DFT results

SevenNet-0 (machine-learned potential) predicts that hexagonal iron germanide (10-10) (5.7 Å film) has a surface energy of 1.49 J/m2.

LAK gives a neutral C interstitial in fcc Ir (Fm-3m) (27-atom cell, from the pure elements) (remark: doubtful: it includes the strain energy of another functional's geometry) a formation energy of 3.20 eV.

DFT (PBE) predicts that a neutral H interstitial in delafossite CuScO2 (R-3m) (28-atom cell) has a largest shift of a host atom of 0.149 Å.

hybrid DFT (HSE06) predicts that Si3Ge2Sn (11-20) (P3m1) (4.0 Å film, hydrogen-capped) has an electron affinity of 2.69 eV.

As measured, bulk In2O3 (cubic bixbyite, Ia-3) has an optical gap of 3.75 eV. BLYP predicts that the (010) surface of In2O3 (Pbcn) (8.3 Å film) has a computed band gap of 0.38 eV.

hybrid DFT (HSE06) gives BiSbTe3 (C2/m) a computed band gap of 0.28 eV.

DFT (PBE) gives ordered CdS0.6Te0.4 (I-4m2) a bulk modulus of 45 GPa.

PET-OMat-S (machine-learned potential) predicts that the (100) surface of CaMnBi2 (P4/nmm) (6.8 Å film) (remark: not the ground state) has a surface energy of 0.52 J/m2.